formula  symmetry  system  method  remark  result  observed
hexagonal ZnS  -  -1.6% axial strain in the [112̄0] direction  r²SCAN  -  lattice constant a 3.807 Å; lattice constant c 6.260 Å; density 4.165 g/cm³; mean distance to the nearest neighbour 2.326 Å; shortest distance from Zn to its first shell of neighbours 2.326 Å; longest distance from Zn to its first shell of neighbours 2.332 Å  unstrained ZnS (wurtzite 2H, P63mc): a = 3.82, c = 6.26 Å (synthetic), density 4.09 g/cm³ (X-ray density)
MoO₃  Cc  -  GGA-PBEsol  -  lattice constant a 9.312 Å; lattice constant b 5.372 Å; lattice constant c 5.441 Å; density 4.298 g/cm³; mean distance to the nearest neighbour 1.761 Å; β of the conventional cell 125.2 °  MoO3 (Pnma): density 4.69 g/cm³ (298 K)
calcite (CaCO₃)  -  pressurized to 8 GPa  HSE  -  lattice constant a 4.949 Å; lattice constant c 16.14 Å; density 2.914 g/cm³; mean distance to the nearest neighbour 1.482 Å; shortest distance from Ca to its first shell of neighbours 2.298 Å; longest distance from Ca to its first shell of neighbours 2.298 Å  CaCO3 (calcite, R-3c) at ambient pressure: density 2.71 g/cm³ (298 K); CaCO3 (trigonal, R-3c) at ambient pressure: a = 4.99, c = 17.002 Å
Cd₃ZnSTe₃  R3m  -3% (112̄0) biaxial strain  HSE  -  lattice constant a 4.375 Å; lattice constant c 42.41 Å; density 5.634 g/cm³; mean distance to the nearest neighbour 2.629 Å; shortest distance from S to its first shell of neighbours 2.512 Å; longest distance from S to its first shell of neighbours 2.648 Å  -
HgZn₇S₆Te₂  P3m1  +2% (0001) biaxial strain  r²SCAN  -  lattice constant a 4.061 Å; lattice constant c 25.89 Å; density 4.965 g/cm³; mean distance to the nearest neighbour 2.393 Å; shortest distance from Te to its first shell of neighbours 2.570 Å; longest distance from Te to its first shell of neighbours 2.645 Å  -
VFe₃  Pm3̄m  +0.5% axial strain in the [111] direction  r²SCAN  doubtful  lattice constant a 3.623 Å; density 7.632 g/cm³; mean distance to the nearest neighbour 2.552 Å; shortest distance from V to its first shell of neighbours 2.552 Å; longest distance from V to its first shell of neighbours 2.571 Å; mean transverse strain -0.648 %  -
SmYO₂Br₂  Imma  +0.5% (001) biaxial strain  rVV10  -  lattice constant a 5.562 Å; lattice constant b 5.590 Å; lattice constant c 16.06 Å; density 5.733 g/cm³; mean distance to the nearest neighbour 2.581 Å; shortest distance from Sm to its first shell of neighbours 2.326 Å  -
β-Nb2C  P-31m  -  r²SCAN  -  lattice constant a 5.431 Å; lattice constant c 4.948 Å; density 7.797 g/cm³; mean distance to the nearest neighbour 2.188 Å; mean distance from Nb to its 3 nearest neighbours 2.194 Å  a = 5.417, c = 4.972 Å (hexagonal); Nb2C (β, hexagonal): density 7.85 g/cm³ (X-ray density)